Computed values

When the (Sn_In–v_Ga) defect complex in indium gallium zinc oxide InGaZnO4 in P2/m (Ga and Zn ordered in rows, charge -1, spin 1/2, on the In site with 6 O at a mean 2.19 Å, about C1 symmetry, nucleus: In with 6 O at 2.13 to 2.31 Å, 4.82 Å from the atom with the most spin) is calculated with HSE06 (remark: the isotropic part lacks core polarization), the ¹¹⁵In hyperfine A-tensor eigenvalue with the smallest absolute value is -3.70 MHz, the intermediate-magnitude principal value of the ¹¹⁵In hyperfine tensor is -4.19 MHz and the largest-magnitude principal component of the indium-115 hyperfine interaction is -4.25 MHz. We ran HSE06 on S_O in bixbyite In2O3 (charge +1, spin 1/2, about C1 symmetry, nucleus: In with 5 O at 2.09 to 2.22 Å and 1 S at 2.81 Å, 2.81 Å from the atom with the most spin) (remark: this charge is never the stable one; the isotropic part lacks core polarization) and found that its ¹¹⁵In hyperfine A-tensor eigenvalue with the smallest absolute value is -31.8 MHz, its intermediate-magnitude principal value of the ¹¹⁵In hyperfine tensor is -57.3 MHz and its largest-magnitude principal component of the indium-115 hyperfine interaction is -58.3 MHz.